Simulation summary

When SiH2I2 adsorbed on OH-terminated amorphous Al2O3 (7.2 OH nm⁻²) (coverage 0.90 per nm², intact) is calculated with r2SCAN+rVV10 (remark: partly dissociated, with a bond stretched by over 18%; one small patch, and a learned potential made the glass; the surface is metastable, as it has a lower form; a bond of the surface opens), the shortest Si_ads–O_surf bond distance is 1.80 Å, the minimum H-bond length, surface O-H···I (H···acceptor distance) is 2.51 Å, the largest change in iodine-silicon bond length on adsorption is 0.565 Å and the largest change in silicon-hydrogen bond length on adsorption is -0.008 Å.